First-principles data

* potassium copper palladium chloride (K2Cu2PdCl6) in C2/m, monoclinic: r2SCAN with spin–orbit coupling valence-band spin splitting 0.00 meV, valence-band spin-splitting coefficient α 0.00 eV Å, CB spin splitting 0.00 meV, spin-splitting parameter α of the conduction band 0.00 eV Å
* cesium copper aluminum bromide (CsCuAl2Br8) in P-3, trigonal: r2SCAN with spin–orbit coupling valence-band spin splitting 0.00 meV, valence-band spin-splitting coefficient α 0.00 eV Å, CB spin splitting 0.00 meV, spin-splitting parameter α of the conduction band 0.00 eV Å
* KH2PO3S in Cm, monoclinic: r2SCAN with spin–orbit coupling valence-band spin splitting 43 meV, CB spin splitting 0.00 meV
* Tl2HCl3 in P-1, triclinic: r2SCAN with spin–orbit coupling valence-band spin splitting 0.00 meV, valence-band spin-splitting coefficient α 0.00 eV Å, CB spin splitting 0.00 meV, spin-splitting parameter α of the conduction band 0.00 eV Å
* PtGeSe in P213, cubic: r2SCAN with spin–orbit coupling valence-band spin splitting 61 meV, CB spin splitting 22 meV
* potassium indium tin bromide (K3In3SnBr8) in R-3m, rhombohedral: r2SCAN with spin–orbit coupling valence-band spin splitting 0.00 meV, valence-band spin-splitting coefficient α 0.00 eV Å, CB spin splitting 0.00 meV, spin-splitting parameter α of the conduction band 0.00 eV Å
* potassium mercury aluminum sulfide (KHg2AlS4) in I222, orthorhombic: r2SCAN with spin–orbit coupling valence-band spin splitting 17 meV, valence-band spin-splitting coefficient α 0.14 eV Å, CB spin splitting 0.00 meV, spin-splitting parameter α of the conduction band 0.09 eV Å
* ThS2Cl2 in C2/m, monoclinic: r2SCAN with spin–orbit coupling valence-band spin splitting 0.00 meV, valence-band spin-splitting coefficient α 0.00 eV Å, CB spin splitting 0.00 meV, spin-splitting parameter α of the conduction band 0.00 eV Å
* sodium bismuth magnesium sulfide (NaBiMgS3) in P21/m, monoclinic: r2SCAN with spin–orbit coupling valence-band spin splitting 0.00 meV, valence-band spin-splitting coefficient α 0.00 eV Å, CB spin splitting 0.00 meV, spin-splitting parameter α of the conduction band 0.00 eV Å
* cesium silver gold sulfide (CsAg2AuS2) in C2/m, monoclinic: r2SCAN with spin–orbit coupling valence-band spin splitting 0.00 meV, valence-band spin-splitting coefficient α 0.00 eV Å, CB spin splitting 0.00 meV, spin-splitting parameter α of the conduction band 0.00 eV Å
* Na2B12H12 in P21/c: r2SCAN with spin–orbit coupling valence-band spin splitting 0.00 meV, valence-band spin-splitting coefficient α 0.00 eV Å, CB spin splitting 0.00 meV, spin-splitting parameter α of the conduction band 0.00 eV Å
* RbKGeS3 in C2/m, monoclinic: r2SCAN with spin–orbit coupling valence-band spin splitting 0.00 meV, valence-band spin-splitting coefficient α 0.00 eV Å, CB spin splitting 0.00 meV, spin-splitting parameter α of the conduction band 0.00 eV Å